monoclinic ordered Ge0.5Si6.5C (Cm), Si-site Ga (Ga_{Si}) (site 1 of 10), 1 in every 26 substituted
functional: r²SCAN
density of states within about 0.4 eV of the Fermi level: 0.121 states/eV per atom

tetragonal LaN2 (I4/mmm), N-site C (C_{N}), 2.5% C-doped
functional: r²SCAN
remark: doubtful: the cells may differ in a second way, such as a distortion that only some of them made, so their differences needn't come from the stated change
density of states within about 0.4 eV of the Fermi level: 0.526 states/eV per atom

tetragonal Ta4NiP (P4/mcc)
functional: HSEsol
density of states within about 0.4 eV of the Fermi level: 0.503 states/eV per atom

MgLaSn (P4/nmm)
functional: r²SCAN
density of states within about 0.4 eV of the Fermi level: 0.692 states/eV per atom

trigonal PdNi5PtGe4 (P3m1), neutral Ni vacancy defect (v_{Ni}) (next to 6 Ge, 4 Ni and 1 Pt), simulation box of 33 atoms
functional: r²SCAN
density of states within about 0.4 eV of the Fermi level: 0.500 states/eV per atom

L12 Au3Cu, Cu-site Al (Al_{Cu}), 1 in every 8 substituted
functional: HSE06
density of states within about 0.4 eV of the Fermi level: 0.251 states/eV per atom

Nb2Pt3S8Se2 (P-3m1), Bi substituting for Se, 1 in 6
functional: LDA
density of states within about 0.4 eV of the Fermi level: 0.358 states/eV per atom

Ca2Pt3CuGa4 (P-4m2)
functional: SOGGA
density of states within about 0.4 eV of the Fermi level: 0.472 states/eV per atom

monoclinic Y2Co2Ga (C2/m), Ga-site Ge (Ge_{Ga}), 1 in every 6 substituted
functional: GGA-PBEsol
density of states within about 0.4 eV of the Fermi level: 1.017 states/eV per atom
spin polarisation near the Fermi level: -11.11 %
largest spin moment on one atom: 0.442 μB

monoclinic PtPdNi2Ge4 (Pm)
functional: r²SCAN
density of states within about 0.4 eV of the Fermi level: 0.293 states/eV per atom

monoclinic TiMnS4 (P2/m), S-site I (I_{S}) (next to 1 Mn and 2 Ti), 1 in every 24 substituted
functional: LDA
density of states within about 0.4 eV of the Fermi level: 0.440 states/eV per atom
spin polarisation near the Fermi level: -32.27 %
net spin moment of the cell: 17.1 μB
largest spin moment on one atom: 2.682 μB

orthorhombic Mg3Au2In (Pmc2_1), neutral Au vacancy defect (v_{Au}) (next to 1 In and 8 Mg), simulation box of 24 atoms
functional: r²SCAN+rVV10
remark: doubtful
density of states within about 0.4 eV of the Fermi level: 0.289 states/eV per atom

LaRhIn2 (Cmcm)
functional: GGA-PBEsol
density of states within about 0.4 eV of the Fermi level: 0.481 states/eV per atom

Ti8AlS9 (R3m), far pair
functional: GFN1-xTB (tight binding)
density of states within about 0.4 eV of the Fermi level: 2.328 states/eV per atom

tetragonal Ru4Al3B2 (P4/mmm), neutral Al vacancy defect (v_{Al}) (next to 8 Ru), simulation box of 36 atoms
functional: r²SCAN+D3(BJ)-ATM
density of states within about 0.4 eV of the Fermi level: 0.395 states/eV per atom

trigonal Mn2N (P-31m), neutral Mn vacancy defect (v_{Mn}), simulation box of 27 atoms
functional: GGA-PBEsol
density of states within about 0.4 eV of the Fermi level: 0.913 states/eV per atom
spin polarisation near the Fermi level: 9.60 %
net spin moment of the cell: 28.27 μB
largest spin moment on one atom: 1.851 μB

monoclinic HfZrTaNbSn2 (C2)
functional: HSE06
density of states within about 0.4 eV of the Fermi level: 0.406 states/eV per atom
energy of mixing from HfZrNb2Sn2 and HfZrTa2Sn2 in the I4mm structure: -1.403 meV/atom

YbCuAl2 (C2/m), Zr substituting for Yb (20-fold site), 1 in 9
functional: N12
density of states within about 0.4 eV of the Fermi level: 0.442 states/eV per atom

SrAg2Zn (R-3m), neutral Zn vacancy, 32-atom cell
functional: r²SCAN
density of states within about 0.4 eV of the Fermi level: 0.410 states/eV per atom

rhombohedral Ta2V3Ni (R-3m)
functional: BEEF-vdW
density of states within about 0.4 eV of the Fermi level: 1.137 states/eV per atom

hexagonal Hf2TiAl3 (P6_3/mmc)
functional: HSE06
density of states within about 0.4 eV of the Fermi level: 0.631 states/eV per atom

Ba2GaSe (P21/m)
functional: OFR2
density of states within about 0.4 eV of the Fermi level: 0.601 states/eV per atom

Ba2GaAl4Si3 (P-4m2), neutral Ba-on-Ga antisite, 40-atom cell
functional: GGA-PBEsol
density of states within about 0.4 eV of the Fermi level: 0.446 states/eV per atom

trigonal Ti6N (P-31m)
functional: HSE06
density of states within about 0.4 eV of the Fermi level: 0.463 states/eV per atom